crystal & symmetry & case & theory & remark & result \\
\hline
cubic PdSi$_{64}$ & No. 215 & chlorine interstitial defect & a hydrogen-like model (on r2SCAN's band mass) & a hydrogen-like estimate & defect donor level below the conduction band edge 0.04 eV; energy separation between the deepest defect level and the nearest band edge 0.04 eV \\
monoclinic PdGeS$_3$ & No. 12 & phosphorus-on-sulfur substitution & r2SCAN+rVV10, against HSE06's band edges & - & defect donor level below the conduction band edge 1.88 eV; acceptor charge transition level referenced to the VBM 1.20 eV; energy separation between the deepest defect level and the nearest band edge 1.03 eV \\
monoclinic Ag$_2$Ga$_2$SeS$_3$ & No. 5 & silver antisite on the gallium site & r2SCAN, against HSE06's band edges & - & defect donor level below the conduction band edge 1.74 eV; energy separation between the deepest defect level and the nearest band edge 0.74 eV; defect PL peak position 1.17 eV; classical capture barrier 2.70 eV \\
monoclinic W$_2$NCl$_9$ & No. 14 & cobalt interstitial defect & r2SCAN+rVV10, against HSE06's band edges & - & defect donor level below the conduction band edge 0.21 eV; energy separation between the deepest defect level and the nearest band edge 0.87 eV \\